Formula, Space group, Method, Result
BiRhO3, Cmcm, r²SCAN, occupation n_2p per O atom 4.9; mean energy of the filled oxygen 2p states measured from the valence band edge -4.41 eV
Tl2InPuBr8, P2/m, r2SCAN+rVV10, E_hull 94 meV atom⁻¹; cohesive energy per atom 3.14 eV per atom; density ρ 5.49 g/cc; formation enthalpy with spin-orbit coupling -1.195 eV per atom
La3Ga2AlO9, P-3m1, r2SCAN shifted to the HSE06 gap, "E_onset (direct absorption, α = 1/μm) 5.56 eV; calculated absorption onset energy minus bandgap 0.80 eV; E_onset (direct absorption, α = 10/μm) 5.63 eV; direct absorption coefficient at 589 nm 0.00 per μm; maximum theoretical PV efficiency for a 0.5-micrometer-thick absorber (direct absorption only) 0.0 %"
LiGdSn, P6_3mc, r²SCAN, Fermi-level density of states 0.13 per eV per atom
Sc4GaGeC2, P-6m2, r²SCAN, occupation n_3d per Sc atom 1.7; occupation n_4s per Ga atom 1.4; EF-referenced center of mass of the occupied Ga 4s partial DOS -5.33 eV; occupation n_4p per Ga atom 2.3; EF-referenced center of mass of the occupied Ga 4p partial DOS -1.47 eV; occupation n_4s per Ge atom 1.6
Ca4SiP4, P-43n, HSE, calculated min. direct gap 1.93 eV; calculated band gap with SOC 1.91 eV
Tl2SrFeBr6, P-1, r2SCAN+U+rVV10, density-of-states mass of conduction electrons 11 m_0; conduction band effective density of states Nc at room temperature 9e+20 cm⁻³; E(next same-spin CB) − E(lowest CB) 0.04 eV; hole effective mass 7.1 m_0; hole DOS mass mdh 6.4 m_0; 300 K effective density of valence-band states NV 4.1e+20 cm⁻³
C6H14N2O9, C2/c, HSE, calculated band gap 5.12 eV
barium hexafluoroiridate(IV) (BaIrF6), R-3, r²SCAN, hole effective mass mh* in the (001) plane 13 m_0; hole effective mass along c 11 m_0
Y2Rh3Ga9, Cmcm, r²SCAN, Fermi-level DOS projected onto Y 4d orbitals (per eV per Y atom) 0.47; Fermi-level DOS projected onto Rh 4d orbitals (per eV per Rh atom) 0.31; Fermi-level DOS projected onto Ga 4s orbitals (per eV per Ga atom) 0.025; Fermi-level DOS projected onto Ga 4p orbitals (per eV per Ga atom) 0.17
Ti4Pd5Zn, P4/mmm, r²SCAN, imaginary dielectric function ε2 (interband only) at 3 eV 13; imaginary dielectric function ε2 (interband only) at 5 eV 9.7
Li2Mo(PO4)2, Cc, r2SCAN+U, shortest P–O bond length 1.51 Å; shortest Li–O bond length 1.85 Å; shortest Mo–O bond length 1.96 Å